amorphous InZnO_x (In/Zn = 1/3), O atom (bonded to 1 In and 3 Zn; 2.70 Å from the defect) at interstitial H (charge -1; as a hydroxyl; nearest metals Zn at 2.2 Å, Zn at 2.4 Å, Zn at 2.4 Å, Zn at 2.4 Å and Zn at 2.4 Å)
functional: r2SCAN meta-GGA
remark: such values missed their lab check; a learned potential made the glass; it may ionize in a larger cell; metals trap two of the electrons, and in HSE06 such forms are almost never as stable as charge +1
quadrupole coupling C_Q of ¹⁷O: -0.90 MHz
field-gradient asymmetry η: 0.48

(-111)-oriented monoclinic HfO<sub>2</sub> after surface hydroxylation (2.3 × 10¹⁴ terminal and 2.3 × 10¹⁴ bridging OH groups/cm²), intact adsorbed CF3COOH, surface coverage 0.76 nm⁻²
functional: r²SCAN on r²SCAN+rVV10 geometries
remark: at best metastable, as a reacted form is lower; a bond of the surface opens
shift of the vacuum level by the adsorbate (relative to the adsorbate-free surface): 0.41 eV